First-principles data

Crystal; System; Method; Remark; Migration barrier for the domain-wall step through the defect, easier direction [eV]; Activation energy for the domain wall to step through the defect (harder direction) [eV]; Overall activation energy for the domain wall to cross the defect, easier direction [eV]; Overall barrier to wall passage through the defect, higher-barrier direction [eV]
H substituting for O at the 180° domain wall on (21-30) in wurtzite ZnO; IDB*-type boundary kinked every 2½ cells, advancing by displacement of its kinks, defect in the +1 charge state, 89 Å² of wall per defect; LDA on r²SCAN+rVV10 geometries; "not checked against measurements; uncorrected for its images' field, which can attract the wall"; 0.264; 0.265; 0.783; 0.791
S substituting for N at the 180° domain wall on (11-20) in wurtzite AlN; armchair inversion domain boundary, supercell charge +1, wall cross-section 107 Å² per defect, wall advancing without bending; r²SCAN on r²SCAN+rVV10 geometries; "not checked against measurements; uncorrected for its images' field, which can attract the wall"; 2.032; 2.032; 2.350; 2.350